Calculated properties

crystal	space group	case	method	remark	result
diamond cubic silicon	-	interstitial ruthenium (Ru(i)), charge -1, spin 1/2, about D2d symmetry, nucleus: Si with 4 Si at 2.36 Å, 6.09 Å from the atom with the most spin, mean of 8 alike	r2SCAN on HSE06 geometries	-	local spin population from Voronoi analysis 0.000 electrons
zinc-blende indium phosphide	F-43m	indium–phosphorus divacancy (V(In)–V(P)), charge -1, spin 1/2, about C3v symmetry, nucleus: P with 4 In at 2.53 to 2.61 Å, 2.53 Å from the atom with the most spin, mean of 6 alike	r2SCAN on HSE06 geometries	this charge is never the stable one	local spin population from Voronoi analysis 0.020 electrons
α-alumina	R-3c	hafnium replacing aluminum (Hf(Al)), charge 0, spin 1/2, about C3 symmetry, nucleus: Hf with 6 O at 2.02 to 2.17 Å, part of the defect and with the most spin	DD-PBE0 on HSE06 geometries	-	local spin population from Voronoi analysis 0.628 electrons
carbon	Fd-3m	nitrogen-hydrogen pair (N(C)–H(i)), charge +1, spin 1/2, about C3v symmetry, nucleus: C with 4 C at 1.48 to 1.55 Å, 1.48 Å from the atom with the most spin, mean of 3 alike	r2SCAN on HSE06 geometries	-	local spin population from Voronoi analysis 0.002 electrons
antiferrodistortive strontium titanate	-	magnesium replacing titanium (Mg(Ti)), charge -1, spin 1/2, about C1 symmetry, nucleus: O with 2 Ti at 1.90 to 2.06 Å and 4 Sr at 2.75 to 2.79 Å, 5.18 Å from the atom with the most spin	r2SCAN on HSE06 geometries	this charge is never the stable one; some of the distortion may be the host's own	local spin population from Voronoi analysis 0.054 electrons
zinc-blende SiGe	F-43m	germanium–silicon divacancy (V(Ge)–V(Si)), an ordered alloy, charge -3, spin 1/2, about C1 symmetry, nucleus: Si with 3 Ge at 2.41 to 2.51 Å, 5.55 Å from the atom with the most spin	PBEsol on HSE06 geometries	sensitive to the k-mesh	local spin population from Voronoi analysis 0.013 electrons
monoclinic hafnium oxide	-	aluminum replacing hafnium (Al(Hf)), charge 0, spin 1/2, about C1 symmetry, nucleus: Hf with 7 O at 2.03 to 2.29 Å, 2.29 Å from the atom with the most spin	hybrid DFT (HSE06)	a lower, rearranged state exists	local spin population from Voronoi analysis -0.009 electrons; PAW-sphere p spin population of the atom -0.001 electrons; d contribution to the site's PAW-sphere spin magnetisation -0.009 electrons
4H-SiC	P63mc	P on C's site next to a vacancy of C, 4H polytype, charge +2, spin 1/2, on the quasi-cubic site of C and the quasi-cubic site of C, about C1 symmetry, nucleus: Si with 3 C at 1.83 to 1.87 Å, with the most spin	PBEsol on HSE06 geometries	-	local spin population from Voronoi analysis 0.179 electrons
hafnium silicate	I41/amd	phosphorus replacing silicon (P(Si)), charge 0, spin 1/2, about C2 symmetry, nucleus: Hf with 8 O at 2.11 to 2.30 Å, 3.01 Å from the atom with the most spin, mean of 2 alike	r2SCAN on HSE06 geometries	this charge is never the stable one	local spin population from Voronoi analysis 0.007 electrons
beta-gallium oxide	-	nitrogen-hydrogen pair (N(O)–H(i)), charge +1, spin 1/2, on the O site with 3 Ga at a mean 1.87 Å, about C1 symmetry, nucleus: Ga with 5 O at 1.95 to 2.11 Å and 1 N at 1.96 Å, 1.96 Å from the atom with the most spin	r2SCAN on HSE06 geometries	this charge is never the stable one	local spin population from Voronoi analysis -0.006 electrons
HZO	Pc	fluorine-vacancy pair (F(O)–V(O)), polar orthorhombic phase, Hf and Zr in alternate (001) planes, charge 0, spin 1/2, on the O site with 2 Hf and 1 Zr at a mean 2.11 Å and the O site with 2 Hf and 2 Zr at a mean 2.19 Å, about C1 symmetry, nucleus: Zr with 6 O at 2.05 to 2.27 Å, 3.53 Å from the atom with the most spin	hybrid DFT (HSE06)	-	local spin population from Voronoi analysis 0.133 electrons; s-orbital spin population in the atom's PAW sphere 0.013 electrons; PAW-sphere p spin population of the atom 0.002 electrons; d contribution to the site's PAW-sphere spin magnetisation 0.073 electrons
sinoite (disilicon dinitride oxide)	-	vacancy on the nitrogen sublattice (V(N)), charge +2, spin 1/2, about C1 symmetry, nucleus: Si with 1 O at 1.62 Å and 3 N at 1.71 to 1.75 Å, 2.91 Å from the atom with the most spin	DD-PBE0 on HSE06 geometries	this charge is never the stable one	local spin population from Voronoi analysis 0.006 electrons
β-silicon nitride	-	interstitial iron (Fe(i)), charge 0, spin 1, about S6 symmetry, nucleus: Si with 4 N at 1.73 to 1.74 Å, 5.76 Å from the atom with the most spin, mean of 6 alike	r2SCAN on HSE06 geometries	-	local spin population from Voronoi analysis -0.001 electrons
alpha-quartz SiO2	P3221	C on O's site, charge +1, spin 1/2, about C1 symmetry, nucleus: Si with 3 O at 1.61 to 1.64 Å and 1 C at 1.85 Å, 1.85 Å from the atom with the most spin	DD-PBE0 on HSE06 geometries	this charge is never the stable one	local spin population from Voronoi analysis 0.024 electrons
wurtzite gallium nitride	-	iron-hydrogen pair (Fe(Ga)–H(i)), charge 0, spin 2, about Cs symmetry, nucleus: Fe with 1 H at 1.87 Å and 3 N at 1.93 to 1.94 Å, part of the defect and with the most spin	DD-PBE0 on HSE06 geometries	-	local spin population from Voronoi analysis 3.526 electrons
anatase titanium dioxide	I41/amd	iron replacing titanium (Fe(Ti)), charge -2, spin 2, about D2d symmetry, nucleus: Fe with 6 O at 2.04 to 2.11 Å, part of the defect and with the most spin	hybrid DFT (HSE06)	-	local spin population from Voronoi analysis 3.747 electrons; s-orbital spin population in the atom's PAW sphere 0.013 electrons; PAW-sphere p spin population of the atom 0.018 electrons; d contribution to the site's PAW-sphere spin magnetisation 3.688 electrons